Calculated properties

β-Ga<sub>2</sub>O<sub>3</sub> (C2/m, No. 12), N-Li pair (N<sub>O</sub>–Li<sub>Ga</sub>), charge +3, at a 4-fold site of Ga and a 3-fold site of O, C1 symmetry
functional: RPBE at r2SCAN's lattice
mean distance from N to 2 O neighbours (for the defect's N): 1.260 Å
bond length Li-O (the shortest at the defect): 1.744 Å

HfO2 (Pca21), N on O's site next to Sr on Hf's site, charge +2, at a 3-fold site of O, C1 symmetry
functional: r²SCAN
mean distance from N to 2 O neighbours (for the defect's N): 1.357 Å
net spin moment: 1 μB

Hf1 O4 Zr1 (Pc, No. 7), N-Mg pair (N<sub>O</sub>–Mg<sub>Hf</sub>), polar orthorhombic phase, Hf and Zr in alternate (001) planes, charge +2, at a 3-fold site of O, C1 symmetry
functional: PBEsol at r2SCAN's lattice
mean distance from N to 2 O neighbours (for the defect's N): 1.356 Å

rhombohedral LaAlO<sub>3</sub>, vacancy-N pair (v<sub>Al</sub>–N<sub>O</sub>), charge +1, C1 symmetry
functional: PBEsol at r2SCAN's lattice
mean distance from N to 2 O neighbours (for the defect's N): 1.357 Å